Computed values

## FO2Sb (C2/c, no. 15), at 300 K
DFT-r2SCAN results
κ_L: 20 W m-1 K-1
lattice thermal conductivity without isotope scattering: 20 W m-1 K-1
polycrystalline lattice thermal conductivity (100 nm grain size): 12 W m-1 K-1
lattice heat diffusivity: 8.1 mm²/s
heat capacity at constant volume (C_v): 2.51 MJ/(m³ K)
heat-capacity-weighted anharmonic linewidth (% of frequency): 1.4

## NaMnO2 (Pmmn), at 600 K
r2SCAN+U results
a-axis lattice thermal conductivity of a single 100 nm grain: 9.2 W m-1 K-1
κ_L ∥ b (within one 100 nm grain): 2.4 W m-1 K-1
phonon thermal conductivity in the c direction inside one 100 nm grain: 2.3 W m-1 K-1

## BaBi3Fe3O12Ti (R3, no. 146)
r2SCAN+U results
highest phonon frequency ω_max: 771 cm-1
highest LO phonon frequency at Γ: 770 cm-1
centroid of the phonon DOS: 303 cm-1
Debye temperature from the mean phonon frequency: 582 K
widest phononic band gap: 34 cm-1
vibrational energy at 0 K: 56.4 meV per atom

## copper diselenite (CuSe2O5) (C2/c, no. 15)
r2SCAN+rVV10 results
remark: without LO-TO splitting
highest Γ-point phonon frequency: 856 cm-1